- Al(CH3) adsorbed on the Rh (100) facet: r2SCAN+rVV10//rev-vdW-DF2 (remark: the same calculation in rev-vdW-DF2 missed its lab check) formation energy w.r.t. Al(s) + CH4(g) + H2(g) -1.86 eV
- NH2NH(ads) on Ir(111) with an initial EtCp coverage of 1.9 per nm², 1.61 nm² cell: optB88-vdW//rev-vdW-DF2 (remark: the same calculation in rev-vdW-DF2 missed its lab check on clean surfaces) E_f (vs. NH3(g), H2(g)) 0.89 eV